## an As dangling bond (backed by two Ga and one In) near the interface of Al2O3 on In0.5Ga0.5As(110), 1.0 Å into the In0.5Ga0.5As from interface 1, the upper (110) face of In0.5Ga0.5As against Al2O3, total charge 0, reaction: among the atoms of As• + HCl, a step that breaks As-Ga, Al-O, Al-O, Al-O, Al-Cl and O-H and forms As-Cl, Ga-O, Al-O, Al-H, O-Al, Al-O and Al-H
r2SCAN+rVV10 results
remark: one path at one site in one model; a more direct path may be much lower; may include a change elsewhere in the stack; not checked against measurements
E_TS relative to neutral DB + HCl(g): 2.01 eV